Simulation summary

At the r²SCAN level, the Hᵢ-Si_{Ga} associate in CuAu-type In₀.₅Ga₀.₅As (q = 0, mostly random alloy modeled by alternating In/Ga (001) layers) (remark: such values missed their lab check; one k-point can split like atoms by about 0.3 eV) shows a ΔEB(As 3d) relative to the perfect crystal (initial state, mean of 3 atoms 2.5 Å from the defect centre) of 0.17 eV, a ΔEB(As 3d) relative to the perfect crystal (initial state, mean of 2 atoms 3.6 Å from the defect centre) of 0.01 eV, an initial-state As 3d BE shift vs. pristine bulk (one atom, 3.7 Å from defect center) of -0.25 eV and an initial-state As 3d BE shift vs. pristine bulk (one atom, 3.8 Å from defect center) of -0.01 eV.